[harmonic transition-state theory on rev-vdW-DF2] reaction Ir(EtCp)(cod)* → Ir(cyclo[CCH2CH2CHCHCH2CH2CH])(EtCp)* + H* on Ir(100), cod: 1,5-cyclooctadiene (remark: this method missed its lab check on barriers; an adsorbate's ring lies on the surface, and has nearly left its metal): log10 of the backward rate constant in s⁻¹ (300 °C, per site at unit coverages) = -22.3
[PBEsol] SnO2 [P42/mnm], rutile-type structure, in shear on (001) along [010], other stresses relaxed (remark: the same calculation in r2SCAN missed its lab check): ideal shear strength (first peak of the true stress) = 22.0 GPa
[r2SCAN+rVV10] zinc adatom on rhenium (0001): distance to the nearest Re atom (at its lowest site) = 2.61 Å, height above the clean surface's outermost atom (at its lowest site) = 2.06 Å, Bader charge (at its lowest site) = 0.15 e, magnitude of its Hirshfeld spin moment (at its lowest site) = 0.00 μB, energy in the hcp hollow less that in the fcc hollow = 0.085 eV
[HSE06 ΔSCF on r2SCAN geometries] amorphous phase of In-Ga-Zn-O with 3:1:1 cation stoichiometry, In atom (neighbours O at 2.15, 2.28, 2.29, 2.29 and 2.35 Å; H at 1.73 Å; nearest metal Ga at 3.16 Å; 1.73 Å from the defect) at interstitial H (charge -1; as H on metal; nearest metals In at 1.7 Å, Ga at 2.4 Å, Ga at 2.9 Å, In at 2.9 Å and In at 3.2 Å) (remark: not checked against measurements; a learned potential made the glass; usually not the lowest form at this charge; without the cell's charged background, about 0.2 eV higher per unit of positive charge): core-level In 3d binding-energy shift (relative to its element's mean in the defect-free film) = -0.30 eV
[r2SCAN+rVV10//rev-vdW-DF2] RhCl(CO)2 adsorbed on Si-terminated MnP-type RhSi(011) (axes b < a < c) precovered with 3.8 N(CH3)2 per nm², 1.58 nm² cell (remark: the same calculation in rev-vdW-DF2 missed its lab check on clean surfaces; it may split as it lands): change in adsorption energy from the clean surface (positive if weaker) = 0.10 eV
[PBEsol] cubic yttrium sesquioxide [Ia-3], tungsten interstitial migration, path: the lowest for long-range travel, charge +2 (remark: not checked against measurements): migration barrier = 2.63 eV, migration volume (positive if pressure raises the barrier) = 5.3 Å³
[RPBE] a single W adatom on Al(111) under 1.5% of biaxial compression (remark: the same calculation in r2SCAN+rVV10 missed its lab check on metal adatoms; the adatom is metastable, as it's lower once it enters or rearranges the surface): adsorption energy from the free atom (negative if bound) = -3.571 eV
[optB88-vdW//rev-vdW-DF2] adsorbed CH3OH on Rh(211) with preadsorbed CH2CHCH2 at 2.8 per nm², 1.07 nm² cell (remark: the same calculation in rev-vdW-DF2 missed its lab check on clean surfaces): adsorption energy (negative if bound) = -0.69 eV, change in adsorption energy from the clean surface (positive if weaker) = 0.16 eV
[RPBE on r2SCAN geometries] MoC (molybdenum monocarbide) [P-6m2], osmium diffusing by the vacancy mechanism, on Mo's site, paired with a vacancy of Mo (remark: the same calculation in r2SCAN missed its lab check): activation energy of diffusion at a fixed vacancy concentration = 3.01 eV
[HSE06] ferroelectric lithium metaniobate [R3c], erbium incorporated on the niobium sublattice (remark: the host's gap is unsure; 4f levels left out): transition level above valence band (0/-2) = 1.60 eV, transition level below conduction band (0/-2) = 3.53 eV
[harmonic transition-state theory on rev-vdW-DF2] reaction Al(N(CH3)3)* → Al* + N(CH3)3* on Al/Cu-terminated η2-CuAl(001) (axes b < c < a) (remark: this method missed its lab check on barriers): log10 of the forward rate constant in s⁻¹ (200 °C) = 6.1, log10 of the forward rate constant in s⁻¹ (300 °C) = 7.3, log10 of the forward rate constant in s⁻¹ (400 °C) = 8.3, log10 of the backward rate constant in s⁻¹ (300 °C, per site at unit coverages) = 6.5
[r2SCAN on HSE06 geometries] 4H-carborundum [P63mc], pair made of fluorine incorporated on the carbon sublattice and vanadium incorporated on the silicon sublattice, 4H polytype, charge +1, spin 3/2, on the hexagonal site of C and the quasi-cubic site of Si, about C1 symmetry, nucleus: Si with 4 C at 1.85 to 1.89 Å, 3.16 Å from the atom with the most spin (remark: this charge is never the stable one; a state with opposed spins is lower; the ground state is unsure): net spin on the atom (in its Voronoi cell) = 0.014 electrons